At the r2SCAN+rVV10 level, a double S vacancy on adjacent sites, one on each face of the sheet, in unsupported monolayer 1T-ZrS2 (remark: a shallow level, mostly set by the cell's size; depends on the cell's size; such values missed their lab check) shows a transition level ε(2+/+) measured from the VBM of 1.01 eV, a transition level ε(2+/+) measured down from the CBM of 0.53 eV and a (+2/+1) charge transition level relative to the vacuum level of -5.79 eV.

At the B3LYP-D4/C-PCM level, the first intermediate in the aqueous cleavage of the Ge-O bond of Ge(OH)3-OGe(OH)3 (a cluster model of GeO2) by water (3 further explicit waters, in pure water, associative path; at this point: adduct) shows a Ge(central)–O(leaving) bond length of 1.793 Å.

According to r2SCAN+rVV10, wurtzite GaN with Sr on 4.17% of the cation sites and Ti on 4.17% of the cation sites (stress-free, one quasi-random Ga44Sr2Ti2N48 cell) has a mean Bader net atomic charge on gallium of 1.66 e, a mean Bader net atomic charge on strontium of 1.44 e, a mean Bader net atomic charge on titanium of 2.04 e and a mean Bader net atomic charge on nitrogen of -1.66 e.

At the harmonic transition-state theory on RPBE//rev-vdW-DF2 level, the reaction N2H4* + O* → NH2NH* + OH* on the Mo(321) surface (remark: the barrier may be too low, as DFT didn't follow the whole path) shows a base-10 logarithm of the per-site forward rate constant in s⁻¹ at 200 °C and unit coverages of 8.0, a base-10 logarithm of the per-site forward rate constant in s⁻¹ at 300 °C and unit coverages of 8.7, a base-10 logarithm of the per-site forward rate constant in s⁻¹ at 400 °C and unit coverages of 9.2 and a log10 of the backward rate constant in site⁻¹ s⁻¹ at 300 °C and unit coverages of 5.4.

At the rev-vdW-DF2//r2SCAN+rVV10 level, the etch step *AlCl + *Cl → AlCl2(g) (the Al is an adatom, and takes Cl from the terrace) on RuAl(110) with 6.0 Cl per nm² on its terrace (1.00 nm² cell) (remark: not checked against measurements; its electronic state is in doubt; r2SCAN+rVV10's magnetism here may be an artefact) shows a reaction energy to the adsorbed products, before desorption of 0.10 eV.

At the PBEsol level, the Al adatom on Al/Ni-terminated D513 Ni2Al3(01-11) (ideal cut, lowest-energy termination) (remark: the same calculation in r2SCAN missed its lab check on pure metals' adatoms; this ideal face wouldn't be stable in equilibrium) shows a migration energy along [100] of 0.40 eV, a sum of formation and migration energies for diffusion along [100], stoichiometric composition at 300 °C of 0.69 eV, an E_m (⊥ [100]) of 0.63 eV and an activation energy Q for diffusion transverse to [100], formation plus migration, at exact stoichiometry and 300 °C of 0.91 eV.

At the RPBE level, a single nitrogen adatom on the clean tantalum-terminated (0001) surface of θ-TaN (remark: not checked against measurements) shows an adatom adsorption energy E_ads (gas-phase atom as zero, negative if bound) of -7.385 eV.

According to r2SCAN + T-matrix and Boltzmann transport, Zr incorporated on the Zn sublattice (Zr_Zn) in zinc oxide (+2 charge state, 1 × 10²⁰ defects per cm³, excluding phonon scattering by free carriers) (remark: this method missed its lab check on dopants that give free carriers; the defect's scattering is probably a little low; the change in the bonds probably reaches beyond the atoms calculated; the longest shear waves are probably too slow) has an average phonon-defect scattering rate at 0.5 THz due to force-constant changes only of 1.4 ns⁻¹ and an average phonon-defect scattering rate at 1 THz due to force-constant changes only of 20 ns⁻¹.

According to ωB97M-V//ωB97X-D3(BJ), the gas-phase dissociation Ge(OH)(dmamp)⁺ → Ge(dmamp)⁺ + OH (dmamp: 1-dimethylamino-2-methyl-2-propoxo) (remark: not checked against measurements) has a ΔE_diss(0 K) of 2.01 eV.

According to PBE0-D4//rev-vdW-DF2, solid Ir(hfac)3 (hypothetical P21/c molecular crystal with 4 formula units in the primitive cell, packing taken from the Cr analog) (remark: the same calculation in rev-vdW-DF2 missed its lab check on differences between like compounds) has a sublimation energy excluding zero-point and thermal contributions of 106.4 kJ/mol, a sublimation enthalpy at 298 K, estimated as the static lattice energy magnitude minus 2RT of 101.4 kJ/mol and a D4 dispersion contribution to the static sublimation energy of 129.0 kJ/mol.

According to PBEsol ΔSCF on r2SCAN+rVV10 geometries, a surface Ga atom (bonded to 4 O, and to N of the adsorbate; 0.8 Å below the adsorbate-free surface's top heavy atom; one of 2 alike) beside intact adsorbed ZrCp(NMe2)3 on amorphous InGaZnO4 with 6.9 OH per nm² (coverage 0.86 per nm²) (remark: its lab check passed, but had no case like this; one small patch, and a learned potential made the glass; the surface is metastable, as it has a lower form; at best metastable, as a reacted form is lower) has an E_B(Ga 2p3/2) − E_B(substrate Ga 2p3/2) of 0.23 eV.

At the PBEsol level, a single Rh adatom at a B step (with a triangular microfacet), with Ti in every second site of its edge, of Rh(111) (remark: the same calculation in r2SCAN+rVV10 missed its lab check on metal adatoms; the adatom is metastable, as it's lower once it enters or rearranges the surface; the added element's arrangement is assumed) shows an E_ad at the lower side of the step edge (isolated-atom reference, negative = stable) of -6.131 eV.